Calculated properties

formula & space group & case & method & result \\
\hline
HfTi3N4 & Cmmm & - & PBEsol & electronic density of states near the Fermi level (within about 0.4 eV) 0.402 states/eV per atom \\
tetragonal TaTeF₂ & P4/mmm, No. 123 & Br on the Te site, 1-in-8 replacement & PBEsol & electronic density of states near the Fermi level (within about 0.4 eV) 0.555 states/eV per atom \\
HfZrN2 & Pm & neutral Hf vacancy (site 3 of 3), 24-atom cell & PBEsol & electronic density of states near the Fermi level (within about 0.4 eV) 0.259 states/eV per atom \\
Ni3Au2Cd3 & Pmmm & neutral Cd vacancy (next to 4 Au, 4 Cd and 4 Ni), 32-atom cell & PBE & electronic density of states near the Fermi level (within about 0.4 eV) 0.669 states/eV per atom \\
tetragonal Ta₂HfC₃ & I4/mmm, No. 139 & neutral Hf antisite on the Ta site, 30-atom simulation cell & PBE & electronic density of states near the Fermi level (within about 0.4 eV) 0.275 states/eV per atom \\
TiSnS4 & P2/m & Hf substituting for Ti, 1 in 4 & r²SCAN & electronic density of states near the Fermi level (within about 0.4 eV) 0.105 states/eV per atom \\
monoclinic Pt₄GeSi & C2/m, No. 12 & neutral Pt antisite on the Ge site, 24-atom simulation cell & vdW-DF-C09 & electronic density of states near the Fermi level (within about 0.4 eV) 0.384 states/eV per atom \\
orthorhombic Ga₄In₂P₃Sb₃ & Pmm2, No. 25 & neutral vacant Sb site (site 2 of 2), 24-atom simulation cell & r²SCAN & electronic density of states near the Fermi level (within about 0.4 eV) 0.170 states/eV per atom \\
VCrCSi & R3m & Ta substituting for V, 25% Ta & rSCAN & electronic density of states near the Fermi level (within about 0.4 eV) 0.526 states/eV per atom; DOS spin polarization near E_F 10.19 %; total magnetic moment per cell 10.85 Bohr magnetons; highest spin moment of any atom 2.637 Bohr magnetons \\
Ni2CuAl3 & P4mm & neutral Ni-on-Cu antisite, 24-atom cell & r²SCAN & electronic density of states near the Fermi level (within about 0.4 eV) 0.353 states/eV per atom \\
monoclinic MoWGeSi₃ & Pm, No. 6 & - & PBE & electronic density of states near the Fermi level (within about 0.4 eV) 0.154 states/eV per atom \\
trigonal Ga₂PN & P3m1, No. 156 & - & r²SCAN & electronic density of states near the Fermi level (within about 0.4 eV) 0.060 states/eV per atom \\